crystal  symmetry  system  method  remark  result
TiPb$_{2}$S$_{3}$Se$_{3}$  P3m1, #156  -  r2SCAN+D3(BJ)  doubtful: the gap is so narrow that the bands may be crossed or inverted  calculated lowest direct bandgap 0.450 eV
MgSe$_{2}$  R-3m, #166  +3.6% biaxial strain in the (0001) plane  DFT-HSE06  -  calculated lowest direct bandgap 1.249 eV; strain-induced change in total energy 17.52 meV atom⁻¹; mean in-plane stress σ$_{∥}$ (positive = tensile) 2.964 GPa
Sr2ZrSnO6  Pm  -  r2SCANh  -  calculated lowest direct bandgap 4.294 eV
Be$_{2}$Hg$_{2}$SSe$_{3}$  P3m1, #156  on the lattice of Cd2Be2SSe3  B3LYP  -  calculated lowest direct bandgap 1.360 eV